Calculated properties

compound  symmetry  case  functional  remark  result
pre-reactive complex for the protonolysis reaction Al(CH3)(NH2)Cl + NH3 → Al(NH2)2Cl + CH4 in the gas phase  -  total electron spin 0  ωB97X-D3(BJ)  -  entropy minus the summed entropies of the isolated reactants, all at 1 bar and 298 K -131.5 J/(mol K); q_Hirshfeld (first reactant fragment) -0.32 e
(10-14) surface of CoCl2 with one extra CoCl2 unit  -  ligand transfer Cl* + Al(CH3)3 → CH3* + AlCl(CH3)2, which hands CH3 to the added Co atom (originally bonded to 4 Cl), 1.49 nm² surface cell  r2SCAN+rVV10  -  zero-point vibrational energy correction to the adsorption energy before reaction 0.08 eV; ΔE_ZPE for the reaction, from isolated reactants to isolated products 0.02 eV
copper (Cu)  Fm-3m  random substitution of copper by tungsten, 5.8 defects per 100 lattice sites, static lattice, directionally averaged  PBEsol + Kubo-Greenwood  -  residual electrical resistivity 92.0 micro-ohm cm; specific residual resistivity of the defects ρ_0/c 16 μΩ cm per % of sites
the reaction SiCl3* → SiCl2* + Cl* on Si-terminated HfSi(210) (axes b < c < a)  -  -  optB88-vdW//rev-vdW-DF2  the same calculation in rev-vdW-DF2 missed its lab check  activation energy from the adsorbed reactant 0.07 eV
zinc-blende gallium monophosphide  -  interstitial Zn (Zn_i), lowest-energy structure on the migration pathway  HSE06  not checked against measurements  relaxation volume in charge state +2 with the Fermi level at the valence band maximum 17.1 Å^3; Ω_rel for q = +2 with E_F at the conduction-band minimum 10.7 Å^3
reaction of InCl3 with PH3 to form In(PH2)Cl2 and HCl in the gas phase  -  -  transition-state theory with Eckart tunneling on CCSD(T)//ωB97X-D3(BJ)  the same calculation in ωB97M-V missed its lab check on rates; its basis overbinds saddles with such heavy atoms, so the barrier is probably too low  log10 k at 100 °C (high-pressure limit, k in cm³ molecule⁻¹ s⁻¹) -21.6; log10 k at 200 °C (high-pressure limit, k in cm³ molecule⁻¹ s⁻¹) -19.8; log10 k at 300 °C (high-pressure limit, k in cm³ molecule⁻¹ s⁻¹) -18.6; log10 k at 400 °C (high-pressure limit, k in cm³ molecule⁻¹ s⁻¹) -17.7
(-111)-oriented monoclinic HfO2 after surface hydroxylation (2.3 × 10¹⁴ terminal and 2.3 × 10¹⁴ bridging OH groups/cm²)  -  surface Hf atom (bonded to 6 O, and to O of the adsorbate; 1.6 Å below the adsorbate-free surface's top heavy atom) beside the adsorbed product of the step O-H* + O-Ga(OH)2* → (O)2Ga(OH)* + H2O (earlier: GaMe3 binds at O-H and loses Me as CH4, then H2O replaces the grafted group's Me with OH, releasing CH4 (twice)), surface concentration Γ = 0.76 nm⁻²  r2SCAN ΔSCF on r2SCAN+rVV10 geometries  its lab check passed, but had no case like this; its calibration, in a metal, may not carry over; the product may have lower forms; less sure for a transition metal in a compound  BE(Hf 4f7/2) relative to E_vac of the surface prior to adsorption (single-line experimental calibration) 21.61 eV
amorphous LaAlO3  -  reaction Al-O + NH3 → Al-NH2 + H-O of one molecule with one Al-O bond, at one 1.81 Å bond picked as typical, with the attacked Al bonded to 4 O, and the leaving O to 2 Al and 2 La at angles of 94°, 97° and 158° to the bond, at the transition state  r2SCAN+rVV10  a learned potential made the glass; other bonds change too; the attacked bond doesn't fully break  Bader effective charge of the Al being attacked 2.47 e; q_Bader(leaving O) -1.51 e; q_Bader(N of the molecule) -1.50 e; partial charge (Bader) on the transferred H 0.62 e